harmonic transition-state theory on optB88-vdW//rev-vdW-DF2 run on Al(CH3CH(CH2)CH3)(Cp)* → Al(Cp)* + CH3CH(CH2)CH3* on Al/Ru-terminated RuAl(110) (remark: the same calculation in rev-vdW-DF2 missed its lab check on barriers; an adsorbate's ring lies on the surface, and has nearly left its metal; the barrier may be far too high, as the top wasn't joined to the reactant; no saddle, as the path falls straight to the products) finished: decadic logarithm of the forward rate coefficient in s⁻¹ at 200 °C = 4.7, decadic logarithm of the forward rate coefficient in s⁻¹ at 300 °C = 6.1, decadic logarithm of the forward rate coefficient in s⁻¹ at 400 °C = 7.1, base-10 logarithm of the per-site reverse rate constant in s⁻¹ at 300 °C and unit coverages = 8.1
harmonic transition-state theory on optB88-vdW//rev-vdW-DF2 run on reaction Ir(hfac)(CO)2* → Ir(hfac)(CO)* + CO* on Ir(111) precovered with 6.2 CH3 per nm², 1.61 nm² cell, hfac: hexafluoroacetylacetonate (remark: the same calculation in rev-vdW-DF2 missed its lab check on clean surfaces' barriers; may be too fast, as any rise to the separated fragments isn't counted) finished: decadic logarithm of the forward rate coefficient in s⁻¹ at 200 °C = 10.0, decadic logarithm of the forward rate coefficient in s⁻¹ at 300 °C = 10.5, decadic logarithm of the forward rate coefficient in s⁻¹ at 400 °C = 10.9, log10 of the reactive sticking coefficient at 300 °C, neglecting site blocking by the layer = 0.0
harmonic transition-state theory on RPBE//rev-vdW-DF2 run on elementary step CHNH2* + * → NH2* + CH* on Si-terminated Mo5Si3(110) finished: decadic logarithm of the forward rate coefficient in s⁻¹ at 200 °C = 5.5, decadic logarithm of the forward rate coefficient in s⁻¹ at 300 °C = 7.0, decadic logarithm of the forward rate coefficient in s⁻¹ at 400 °C = 8.0, base-10 logarithm of the per-site reverse rate constant in s⁻¹ at 300 °C and unit coverages = -2.7
harmonic transition-state theory on optB88-vdW//rev-vdW-DF2 run on reaction Rh(MeCp)(chd)* → Rh(cyclo[CH2CHCHCHCHCH])(MeCp)* + H* on Rh(111) precovered with 10.2 H per nm², 1.57 nm² cell, chd: 1,3-cyclohexadiene (remark: the same calculation in rev-vdW-DF2 missed its lab check on clean surfaces' barriers; may be too fast, as any rise to the separated fragments isn't counted) finished: decadic logarithm of the forward rate coefficient in s⁻¹ at 200 °C = 5.7, decadic logarithm of the forward rate coefficient in s⁻¹ at 300 °C = 6.9, decadic logarithm of the forward rate coefficient in s⁻¹ at 400 °C = 7.8
harmonic transition-state theory on rev-vdW-DF2 run on AlClF* → AlF* + Cl* step on Al-terminated D0₂₃-ZrAl3(110) (remark: this method missed its lab check on barriers) finished: decadic logarithm of the forward rate coefficient in s⁻¹ at 200 °C = 9.1, decadic logarithm of the forward rate coefficient in s⁻¹ at 300 °C = 9.8, decadic logarithm of the forward rate coefficient in s⁻¹ at 400 °C = 10.3, base-10 logarithm of the per-site reverse rate constant in s⁻¹ at 300 °C and unit coverages = 11.4
harmonic transition-state theory on RPBE//rev-vdW-DF2 run on reaction Ni(EtCp)2* → Ni(EtCp)* + (EtCp)* on Al-terminated NiAl(100) (remark: DFT didn't follow the whole path) finished: decadic logarithm of the forward rate coefficient in s⁻¹ at 200 °C = 8.0, decadic logarithm of the forward rate coefficient in s⁻¹ at 300 °C = 8.9, decadic logarithm of the forward rate coefficient in s⁻¹ at 400 °C = 9.5, base-10 logarithm of the per-site reverse rate constant in s⁻¹ at 300 °C and unit coverages = -19.6, log10 of the reactive sticking probability at 300 °C = -5.5
harmonic transition-state theory on optB88-vdW//rev-vdW-DF2 run on the reaction Mo(C6H6)2* → Mo(cyclo[CCHCHCHCHCH])(C6H6)* + H* on Si-terminated tetragonal MoSi2(112) precovered with 1.2 C6H6 per nm², 1.65 nm² cell (remark: the same calculation in rev-vdW-DF2 missed its lab check on clean surfaces' barriers; an adsorbed state may be short-lived; may be too fast, as any rise to the separated fragments isn't counted) finished: decadic logarithm of the forward rate coefficient in s⁻¹ at 200 °C = 0.3, decadic logarithm of the forward rate coefficient in s⁻¹ at 300 °C = 2.3, decadic logarithm of the forward rate coefficient in s⁻¹ at 400 °C = 3.8
harmonic transition-state theory on r2SCAN+rVV10//rev-vdW-DF2 run on surface reaction Ru(cyclo[CH2CHCHCHCHCH])_ads → Ru_ads + cyclo[CH2CHCHCHCHCH]_ads on Ru(10-15) (remark: the same calculation in rev-vdW-DF2 missed its lab check on barriers; an adsorbate's ring lies on the surface, and has nearly left its metal; DFT didn't follow the whole path) finished: decadic logarithm of the forward rate coefficient in s⁻¹ at 200 °C = 0.2, decadic logarithm of the forward rate coefficient in s⁻¹ at 300 °C = 2.4, decadic logarithm of the forward rate coefficient in s⁻¹ at 400 °C = 3.9
harmonic transition-state theory on optB88-vdW//rev-vdW-DF2 run on reaction Ti(CH3)Cl3* → Ti(CH3)Cl2* + Cl* on Al-terminated γ-TiAl(110) precovered with 8.8 Cl per nm², A = 1.37 nm² (remark: the same calculation in rev-vdW-DF2 missed its lab check on clean surfaces' barriers; the surface itself rearranges; the layer rearranges into a lower form than its reference; an adsorbed state may be short-lived; counts from the reactant's rearranged layer; the top may be too high, as its layer is in a higher form than the reactant's; the search may have missed a lower arrangement of the layer; may include a further rebuilding of the surface; the layer is metastable; only an estimate, as no saddle converged; may be too fast, as any rise to the separated fragments isn't counted) finished: decadic logarithm of the forward rate coefficient in s⁻¹ at 200 °C = -22.3, decadic logarithm of the forward rate coefficient in s⁻¹ at 300 °C = -16.7, decadic logarithm of the forward rate coefficient in s⁻¹ at 400 °C = -12.7
harmonic transition-state theory on r2SCAN+rVV10//rev-vdW-DF2 run on CuI* → Cu* + I* on θ-CuAl2(001) (Al-terminated) with 21.9 Cu/nm² preadsorbed, A = 1.46 nm² (remark: the same calculation in rev-vdW-DF2 missed its lab check on clean surfaces' barriers; the surface itself rearranges; the layer rearranges into a lower form than its reference; an adsorbed state may be short-lived; it may split as it lands; the layer has a lower arrangement that the search missed; the barrier may be far too high, as the path may not begin at the reactant's lowest pose; counts from the reactant's rearranged layer; the top may be too high, as its layer is in a higher form than the reactant's; the layer is metastable) finished: decadic logarithm of the forward rate coefficient in s⁻¹ at 200 °C = 6.5, decadic logarithm of the forward rate coefficient in s⁻¹ at 300 °C = 7.6, decadic logarithm of the forward rate coefficient in s⁻¹ at 400 °C = 8.5
harmonic transition-state theory on RPBE//rev-vdW-DF2 run on reaction NH3* + O* → NH2* + OH* on the Pt(111) surface (remark: the saddle is mainly another motion than the bond's breaking) finished: common logarithm of the rate constant of the forward reaction in s⁻¹ per site, at 200 °C and unit coverages = -5.0, common logarithm of the rate constant of the forward reaction in s⁻¹ per site, at 300 °C and unit coverages = -1.8, common logarithm of the rate constant of the forward reaction in s⁻¹ per site, at 400 °C and unit coverages = 0.5, base-10 logarithm of the per-site reverse rate constant in s⁻¹ at 300 °C and unit coverages = 4.7
harmonic transition-state theory on optB88-vdW//rev-vdW-DF2 run on CH3CHCHN(CH3)CH3* dissociation to N(CH3)2* and CH3CHCH* on the mixed Ni/Si termination of NiSi(010) (b < a < c setting) (remark: the same calculation in rev-vdW-DF2 missed its lab check on barriers) finished: decadic logarithm of the forward rate coefficient in s⁻¹ at 200 °C = 7.6, decadic logarithm of the forward rate coefficient in s⁻¹ at 300 °C = 8.8, decadic logarithm of the forward rate coefficient in s⁻¹ at 400 °C = 9.6, base-10 logarithm of the per-site reverse rate constant in s⁻¹ at 300 °C and unit coverages = 2.4, log10 of the reactive sticking probability at 300 °C = 0.0
harmonic transition-state theory on rev-vdW-DF2 run on reaction Co(EtCp)2* → Co(cyclo[C(CHCH3)CHCHCHCH])(EtCp)* + H* on Si-terminated CoSi2(111) precovered with 2.0 (EtCp) per nm², A = 1.49 nm² (remark: this method missed its lab check on clean surfaces' barriers; the layer rearranges into a higher form than its reference, and a lower one may exist; the search may have missed a lower arrangement of the layer; may be too fast, as any rise to the separated fragments isn't counted) finished: decadic logarithm of the forward rate coefficient in s⁻¹ at 200 °C = -2.8, decadic logarithm of the forward rate coefficient in s⁻¹ at 300 °C = -0.1, decadic logarithm of the forward rate coefficient in s⁻¹ at 400 °C = 1.7, log10 of the reactive sticking coefficient at 300 °C, neglecting site blocking by the layer = -11.0
harmonic transition-state theory on RPBE//rev-vdW-DF2 run on the reaction Al(N(CH3)2)2(Cp)* → Al(N(CH3)2)2* + (Cp)* on Al/Ir-terminated IrAl(110) (remark: an adsorbate's ring lies on the surface, and has nearly left its metal; the barrier may be too low, as DFT didn't follow the whole path) finished: decadic logarithm of the forward rate coefficient in s⁻¹ at 200 °C = 8.9, decadic logarithm of the forward rate coefficient in s⁻¹ at 300 °C = 9.7, decadic logarithm of the forward rate coefficient in s⁻¹ at 400 °C = 10.3
harmonic transition-state theory on rev-vdW-DF2 run on splitting of surface-bound N2H4 into 2 surface-bound NH2 fragments on the (321) face of molybdenum already carrying 9.0 CO per square nanometer, A = 1.11 nm² (remark: this method missed its lab check on clean surfaces' barriers; the layer rearranges into a lower form than its reference; the layer has a lower arrangement that the search missed; counts from the reactant's rearranged layer; the search may have missed a lower arrangement of the layer) finished: decadic logarithm of the forward rate coefficient in s⁻¹ at 200 °C = 9.7, decadic logarithm of the forward rate coefficient in s⁻¹ at 300 °C = 10.4, decadic logarithm of the forward rate coefficient in s⁻¹ at 400 °C = 10.8
harmonic transition-state theory on RPBE//rev-vdW-DF2 run on the reaction CH3CH(CH3)N* → CH3C(CH3)N* + H* on Al-terminated Ni2Al3(10-11) finished: decadic logarithm of the forward rate coefficient in s⁻¹ at 200 °C = 8.3, decadic logarithm of the forward rate coefficient in s⁻¹ at 300 °C = 9.1, decadic logarithm of the forward rate coefficient in s⁻¹ at 400 °C = 9.7, base-10 logarithm of the per-site reverse rate constant in s⁻¹ at 300 °C and unit coverages = 9.7
harmonic transition-state theory on rev-vdW-DF2 run on reaction Mo(cyclo[CCHCHCHCHCH])(C6H6)* → Mo(C6H6)* + cyclo[CCHCHCHCHCH]* on Mo/N-terminated β-Mo2N(001) (remark: this method missed its lab check on barriers; an adsorbate's ring lies on the surface, and has nearly left its metal; a much lower path may exist) finished: decadic logarithm of the forward rate coefficient in s⁻¹ at 200 °C = -6.1, decadic logarithm of the forward rate coefficient in s⁻¹ at 300 °C = -2.8, decadic logarithm of the forward rate coefficient in s⁻¹ at 400 °C = -0.5
harmonic transition-state theory on r2SCAN+rVV10//rev-vdW-DF2 run on Si3H8* → SiH3SiH2SiH2* + H* on the Si-terminated NbSi2(10-12) surface with 3.9 N(CH3)2/nm² preadsorbed, A = 1.53 nm² (remark: the same calculation in rev-vdW-DF2 missed its lab check on clean surfaces' barriers; an adsorbed state may be short-lived; it may split as it lands; the surface itself rearranges; the layer rearranges into a higher form than its reference, and a lower one may exist) finished: decadic logarithm of the forward rate coefficient in s⁻¹ at 200 °C = 11.8, decadic logarithm of the forward rate coefficient in s⁻¹ at 300 °C = 11.4, decadic logarithm of the forward rate coefficient in s⁻¹ at 400 °C = 11.1
harmonic transition-state theory on r2SCAN+rVV10//rev-vdW-DF2 run on the reaction CH3C(CH3)CH3* → CH3C(CH2)CH3* + H* on Hf/N-terminated HfN(100) (remark: the same calculation in rev-vdW-DF2 missed its lab check on barriers) finished: decadic logarithm of the forward rate coefficient in s⁻¹ at 200 °C = -1.3, decadic logarithm of the forward rate coefficient in s⁻¹ at 300 °C = 1.3, decadic logarithm of the forward rate coefficient in s⁻¹ at 400 °C = 3.1, base-10 logarithm of the per-site reverse rate constant in s⁻¹ at 300 °C and unit coverages = 0.0
harmonic transition-state theory on rev-vdW-DF2 run on cleavage of SiCHCH2* into CH2CH* and Si* on Al/Cu-terminated η2-CuAl(001) (setting with b shortest and a longest) (remark: this method missed its lab check on barriers) finished: decadic logarithm of the forward rate coefficient in s⁻¹ at 200 °C = 7.5, decadic logarithm of the forward rate coefficient in s⁻¹ at 300 °C = 8.5, decadic logarithm of the forward rate coefficient in s⁻¹ at 400 °C = 9.2, base-10 logarithm of the per-site reverse rate constant in s⁻¹ at 300 °C and unit coverages = 6.7
harmonic transition-state theory on optB88-vdW//rev-vdW-DF2 run on SiH2I2(ad) → SiHI2(ad) + H(ad) on Ni-terminated δ-Ni2Si(100) (axis lengths b < a < c) with Ni precoverage 22.9 nm⁻², A = 1.05 nm² (remark: the same calculation in rev-vdW-DF2 missed its lab check on clean surfaces' barriers; it may split as it lands; the saddle is mainly another motion than the bond's breaking; further bonds break past the saddle) finished: decadic logarithm of the forward rate coefficient in s⁻¹ at 200 °C = 12.1, decadic logarithm of the forward rate coefficient in s⁻¹ at 300 °C = 12.2, decadic logarithm of the forward rate coefficient in s⁻¹ at 400 °C = 12.3
harmonic transition-state theory on r2SCAN+rVV10//rev-vdW-DF2 run on reaction Ni(CH2CHCH2)(Cp)* → Ni(cyclo[CCHCHCHCH])(CH2CHCH2)* + H* on Si-terminated NiSi2(111) precovered with 5.2 CH2CHCH2 per nm², A = 1.15 nm² (remark: the same calculation in rev-vdW-DF2 missed its lab check on clean surfaces' barriers; the surface itself rearranges; the layer rearranges into a lower form than its reference; the layer has a lower arrangement that the search missed; the saddle has no imaginary mode on a rigid slab; counts from the reactant's rearranged layer; the search may have missed a lower arrangement of the layer; a lower path may have been missed; may be too fast, as any rise to the separated fragments isn't counted) finished: decadic logarithm of the forward rate coefficient in s⁻¹ at 200 °C = -14.7, decadic logarithm of the forward rate coefficient in s⁻¹ at 300 °C = -10.0, decadic logarithm of the forward rate coefficient in s⁻¹ at 400 °C = -6.8
harmonic transition-state theory on RPBE//rev-vdW-DF2 run on the reaction SiH2F2* → SiH2F* + F* on Si/Ti-terminated Ti5Si3(0001) (remark: the program warned about an electronic state; the barrier may be too low, as DFT didn't follow the whole path) finished: decadic logarithm of the forward rate coefficient in s⁻¹ at 200 °C = 10.5, decadic logarithm of the forward rate coefficient in s⁻¹ at 300 °C = 11.0, decadic logarithm of the forward rate coefficient in s⁻¹ at 400 °C = 11.4, base-10 logarithm of the per-site reverse rate constant in s⁻¹ at 300 °C and unit coverages = 3.4, log10 of the reactive sticking probability at 300 °C = 0.0
harmonic transition-state theory on RPBE//rev-vdW-DF2 run on TiSi2(111) surface reaction SiH3CH3* → SiH2CH3* + H* (C54 structure, Si-terminated slab, 5.9 at./nm² of preadsorbed I), A = 1.36 nm² (remark: the layer has a lower arrangement that the search missed; the layer rearranges into a higher form than its reference, and a lower one may exist; the reactant is unbound in this method, so this means little) finished: decadic logarithm of the forward rate coefficient in s⁻¹ at 200 °C = -0.9, decadic logarithm of the forward rate coefficient in s⁻¹ at 300 °C = 1.1, decadic logarithm of the forward rate coefficient in s⁻¹ at 400 °C = 2.5